DFT results

underdense amorphous InGaZnO₄ of density 5.24 g/cm³, O vacancy (charge +1; the missing O was bonded to 1 In and 2 Zn; nearest metals Zn at 2.0 Å, In at 2.2 Å, Zn at 2.9 Å, Ga at 3.1 Å and Ga at 3.3 Å) / HSE06 on r2SCAN geometries (remark: not checked against measurements; a learned potential made the glass; it may ionize in a larger cell; this form is never the stable one in HSE06) / standard deviation of the full EPR spectrum due to In, Ga and H hyperfine splittings: 427.2 mT / second-moment width √M2 of the full In, Ga and H ESR hyperfine envelope omitting the nucleus with the largest share of M2: 78.2 mT / fractional spin participation ratio in a supercell of approximately 170 atoms: 0.051
a-GaZnO (Ga:Zn = 5:1), O vacancy holding one H (charge 0; as H on metal; the missing O was bonded to 3 Ga; nearest metals Ga at 1.7 Å, Ga at 2.2 Å, Ga at 2.3 Å, Zn at 3.2 Å and Ga at 3.5 Å) / HSE06 on r2SCAN geometries (remark: not checked against measurements; a learned potential made the glass; this form is never the stable one in HSE06) / standard deviation of the full EPR spectrum due to In, Ga and H hyperfine splittings: 117.2 mT / second-moment width √M2 of the full In, Ga and H ESR hyperfine envelope omitting the nucleus with the largest share of M2: 33.7 mT / fractional spin participation ratio in a supercell of approximately 170 atoms: 0.034